Simulation summary

Within LDA, a sheet of CdSnSeTe (+1% biaxial strain in its plane) is found to have a lowest optical phonon at the zone centre (negative if imaginary) of 14.31 cm⁻¹.
Within PBEsol, NpIr2Ge2 (I4/mmm) is found to have a lowest optical phonon at the zone centre (negative if imaginary) of 90.27 cm⁻¹.
Within PET-OMat-S (machine-learned potential), InVF₆ (Fm3̄m) is found to have a lowest optical phonon at the zone centre (negative if imaginary) of -52.69 cm⁻¹.
Mn₃Ni (Pm3̄n) was studied in PET-OMat-S (machine-learned potential), where its lowest optical phonon at the zone centre (negative if imaginary) equals 144.7 cm⁻¹.
Fe₂Pt₃Pd₂ (C2/m) was studied in EAM (force field), where its lowest optical phonon at the zone centre (negative if imaginary) equals 69.12 cm⁻¹.
Mn₂Fe₅Zn (I4/mmm) was studied in r2SCAN (remark: doubtful: it relaxed to a cell whose proportions differ from the given one's by over 8%), where its lowest optical phonon at the zone centre (negative if imaginary) equals 162.6 cm⁻¹.
TaV₃Ni₄ (Pmm2) was studied in PET-OMat-S (machine-learned potential), where its lowest optical phonon at the zone centre (negative if imaginary) equals 103.8 cm⁻¹.
Within PET-MAD-S 1.6 (machine-learned potential), In3Au2Sb5 (C2/m) is found to have a lowest optical phonon at the zone centre (negative if imaginary) of 39.30 cm⁻¹.
Within PET-OMat-S (machine-learned potential), CsNa2Bi (R-3m) is found to have a lowest optical phonon at the zone centre (negative if imaginary) of 23.00 cm⁻¹.
U₂NiCdSn₂ (P6̄m2) was studied in PET-OMat-S (machine-learned potential), where its lowest optical phonon at the zone centre (negative if imaginary) equals 56.08 cm⁻¹.
Within PBEsol, a 2D sheet of ordered GeSe₀.₅Te₀.₅ (biaxial in-plane strain ε = +0.75%) is found to have a lowest optical phonon at the zone centre (negative if imaginary) of 60.59 cm⁻¹.
CuMoSe4 (P-1) was studied in PBEsol, where its lowest optical phonon at the zone centre (negative if imaginary) equals 66.72 cm⁻¹.
V₅AgC₂ (Immm) was studied in PBEsol, where its lowest optical phonon at the zone centre (negative if imaginary) equals 131.8 cm⁻¹.
Within SevenNet-l3i5+D3(BJ) (machine-learned potential), scandium niobate (I4₁/amd) is found to have a lowest optical phonon at the zone centre (negative if imaginary) of -75.98 cm⁻¹.
gallium vanadate (P2/c) was studied in PET-OMAD-S (machine-learned potential), where its lowest optical phonon at the zone centre (negative if imaginary) equals 112.9 cm⁻¹.
Ru₅CoNi (R3m) was studied in PET-OMat-S (machine-learned potential), where its lowest optical phonon at the zone centre (negative if imaginary) equals 65.59 cm⁻¹.